Simulation summary

| formula | symmetry | case | method | remark | result |
|---|---|---|---|---|---|
| HfSi₅C₆ | P3m1 | - | HSE03 | - | theoretical band gap 1.6 eV |
| SnFe₂BaO₆ | R32 | - | rigid-ion Morse (force field) | without LO-TO splitting | highest zone-center phonon frequency 819 cm⁻¹ |
| ordered Sc₀.₈In₀.₂N | I4/m | ε_biax = +2% in the (001) plane | DFT (PBEsol) | - | volume 12 Å³ per atom |
| tetragonal HfO₂ | - | ε_biax = +2% in the (001) plane | DFT (PBEsol) | doubtful | lowest optical phonon at the zone centre (negative if imaginary) -29.92 cm⁻¹ |
| ordered KTa₀.₅Nb₀.₅O₃ | R3m | - | PW91 | doubtful: it includes the strain energy of another functional's geometry | formation energy -2.8 eV per atom |
| MgHgSe2 | R3m | +2% biaxial strain in the (10-10) plane | GW (G0W0@PBE) | - | theoretical band gap 0.8 eV |
| InCd | P6̄m2 | - | r2SCAN meta-GGA | - | density of states within about 0.2 eV of the Fermi level 0.425 states/eV per atom |
| TaNbSe3Te | P3m1 | - | DFT-LDA | - | volume 22 Å³ per atom |
| NiCo₂Nb | P4/mmm | - | DFT (PBE) | doubtful | net magnetic moment 0.8 μB per atom |
| rhombohedral AlBiO₃ | - | +5.4% [0001]/[11̄00] shear strain | DFT (PBE) | - | energy relative to the unstrained cell 5.609 meV/atom; shear stress 2.803 GPa |
| CoFe₂MnB₂ | Cm | - | MS2 | - | net magnetic moment 0.9 μB per atom |
| TaNb2VO10 | Pm | +1% uniaxial strain along [010] | r2SCAN meta-GGA | - | volume 14 Å³ per atom |